First-principles data

1. clean C54-TiSi2(001), surface Ti atom (bonded to H and 8 Si, and to C and Zn of the adsorbate; 0.1 Å above the adsorbate-free surface's top heavy atom; one of 2 alike) beside intact adsorbed ZnEt2, coverage 0.64 per nm²: r2SCAN+rVV10 (remark: the thin slab distorts; the surface is metastable, as it has a lower form) r(Ti-H) 2.10 angstrom, shortest Ti-Si bond distance 2.57 angstrom, max. Ti-Si bond distance 3.03 angstrom, distance from surface Ti to the bonded C atom of the adsorbate 2.57 angstrom, distance from surface Ti to the bonded Zn atom of the adsorbate 2.76 angstrom
2. bare TiN(100), surface Ti atom (bonded to H and 5 N; 0.1 Å below the adsorbate-free surface's top heavy atom; one of 4 alike) beside reacted trisilylamine (rearranged), coverage 0.86 per nm²: r2SCAN+rVV10 (remark: other products may be lower) r(Ti-H) 1.95 angstrom, shortest Ti-N bond distance 2.01 angstrom, max. Ti-N bond distance 2.24 angstrom